Simulation summary

Calculations on the etch step (*N)2(*NH)SiF + H2O(g) → (*N)(*NH)SiF(OH) + *NH (H2O breaking the Si-N back bond (to *N)) on amorphous Si3N4 substrate covered with NH2 at 4.3 per nm² and NH at 4.3 per nm² (cleavage of the 1.82 Å bond of the Si initially coordinated by F at 1.61 Å and N at 1.70, 1.78 and 1.82 Å, cell area 1.16 nm²) with HSE06-D3(BJ)//r²SCAN+rVV10 (remark: not checked against measurements; its edge-sharing tetrahedra may be unusually reactive; one patch of a glass that a learned potential made; one site of one small amorphous model; the surface is metastable, as it has a lower form) yield an E_rxn (product minus isolated reactants) of -1.95 eV.
Calculations on the reaction AlH3I* → AlH3* + I* on Al-terminated Al3Ti(110) with RPBE//rev-vdW-DF2 (remark: this method puts whole depositions too far uphill) yield a reaction energy E_rxn, non-interacting separate adsorbates of -0.06 eV.